Calculations on an atomically thin sheet of rhombohedral CdCl2 (cadmium dichloride) (R-3m, no. 166) (3 ML) with DFT (LDA) yield an ionization potential of 8.05 eV.
With MACE-MPA-0 (machine-learned potential), we obtain for Cd3InGaSnO8 (Cm) an enthalpy of formation of -1.54 eV atom⁻¹.
Calculations on the trigonal NiCuAl3(11-20) surface (P3m1, no. 156) (film 6.1 angstroms in thickness) with DFT (PBEsol) yield a mean nearest-neighbour distance of 2.411 Å, a film thickness measured between the outermost atomic centers of 4.198 Å and a minimum nearest-neighbour distance of 2.347 Å.
With MACE-MPA-0+D3(BJ) (machine-learned potential), we obtain for NaGeNO (Pca21) an enthalpy of formation of -1.21 eV atom⁻¹.
Calculations on a Cl-on-S substitution (Cl_S) (site 5 of 6) in monoclinic ordered Sb2S1.5Se1.5 (Pm, no. 6) (1 out of 12) with PBE+D3(BJ) yield a ΔE_sub of 0.00 eV.
Calculations on cubic Ta3SiC4 (P-43m, no. 215) with MACE-MPA-0 (machine-learned potential) yield an enthalpy of formation of 0.04 eV atom⁻¹.
With HSE06@PBE, we obtain for a film with its surfaces parallel to the (110) planes of Na2Se (disodium selenide) (~10 Å thick, outermost Na replaced by Li) a theoretical band gap E_g of 3.12 eV.
With DFT (PBE), we obtain for the rhombohedral ordered In0.5Ga0.5P0.5Sb0.5(11-20) surface (R3m, no. 160) (film 6.4 angstroms in thickness) an ionization potential of 4.88 eV.
Calculations on a C-on-N substitution (C_N) (4-fold site) in orthorhombic Zr3N2O3 (Cmc2_1, no. 36) (with 25% carbon) with DFT (PBE) yield a theoretical largest E_g near the Fermi energy of 1.758 eV.
With r2SCANh, we obtain for monoclinic TaVO5 (P2_1/m, no. 11) a theoretical band gap E_g of 2.76 eV.
With DFT (PBE), we obtain for cubic BaSrHfTaO6 (F-43m, no. 216) an electronic DOS in a window of about ±0.4 eV centered on the Fermi energy of 0.193 states/eV per atom.
With DFT (r2SCAN), we obtain for the (100) facet of tetragonal ScPO4 (scandium(III) phosphate) (I-4, no. 82) (film 11.4 angstroms in thickness) a surface energy γ of 0.93 J m⁻².
Calculations on the cubic Li2AuGa(110) surface (F-43m, no. 216) (film 4.4 angstroms in thickness) with DFT (r2SCAN) yield a vacuum work function of 3.16 eV.
With DFT (PBEsol), we obtain for a neutral interstitial B atom (B_i) in monoclinic ordered W0.6Mo0.4N (Cm, no. 8) (30-atom supercell, elemental reference states) a defect formation enthalpy ΔH_f of 2.95 eV.
With DFT (PBEsol), we obtain for a neutral Se vacancy in a sheet of PtSe2 (36-atom cell, Pt-rich) a defect formation enthalpy ΔH_f of 1.52 eV.
With revPBE, we obtain for the hexagonal NaHg2(10-10) surface (P6/mmm, no. 191) (film 9.0 angstroms in thickness) a surface energy γ of 0.65 J m⁻².